## SrNbO3 in Pnma
r2SCAN meta-GGA results
lowest principal plasma energy: 4.63 eV
ωp,mid/ωp,max (principal values): 1
total solar absorptance of a smooth, flat surface: 36 %
daylight transmittance at a film thickness of 10 nm: 97 %
−ε′/ε″ (633 nm): 3.63
R(633 nm): 77 %

## La3SnTe2 in C2/c, monoclinic
r2SCAN meta-GGA results
lowest principal plasma energy: 3.04 eV
ωp,mid/ωp,max (principal values): 1
total solar absorptance of a smooth, flat surface: 64 %
daylight transmittance at a film thickness of 10 nm: 43 %
−ε′/ε″ (633 nm): 0.00
R(633 nm): 35 %

## Hf3C2O in C2/m, monoclinic, wavelength: 633, thickness: 10
r2SCAN meta-GGA results
lowest principal plasma energy: 3.88 eV
ωp,mid/ωp,max (principal values): 0.70
R(633 nm): 58 %
−ε′/ε″ (633 nm): 0.61
L*: 74
a*: 6

## HfSBr in Pmmn, orthorhombic
r2SCAN+rVV10 results
lowest principal plasma energy: 0.59 eV
ωp,mid/ωp,max (principal values): 0.59
total solar absorptance of a smooth, flat surface: 56 %
daylight transmittance at a film thickness of 10 nm: 92 %
−ε′/ε″ (633 nm): 0.00
R(633 nm): 39 %

## Sr4PtCu3 in Pmm2, orthorhombic, wavelength: 633, thickness: 10
DFT (PBEsol) results
lowest principal plasma energy: 2.45 eV
ωp,mid/ωp,max (principal values): 0.78
R(633 nm): 57 %
−ε′/ε″ (633 nm): 0.49
L*: 78
a*: 1

## Li4Pd3 in I4/mmm, tetragonal, wavelength: 2480, thickness: 10
r2SCAN meta-GGA results
lowest principal plasma energy: 5.45 eV
ωp,mid/ωp,max (principal values): 1
R(2480 nm): 92 %
−ε′/ε″ (2480 nm): 2.17
L*: 79
a*: 1

## Tb3Co2Zn3 in Cmcm, wavelength: 633, thickness: 10
r2SCAN meta-GGA results
lowest principal plasma energy: 1.75 eV
ωp,mid/ωp,max (principal values): 0.63
R(633 nm): 60 %
−ε′/ε″ (633 nm): 0.26
L*: 81
a*: 1

## La4TaN5 in I4, tetragonal
r2SCAN meta-GGA results
lowest principal plasma energy: 2.98 eV
ωp,mid/ωp,max (principal values): 0.76
total solar absorptance of a smooth, flat surface: 66 %
daylight transmittance at a film thickness of 200 nm: 7 %
−ε′/ε″ (555 nm): 0.00
R(555 nm): 17 %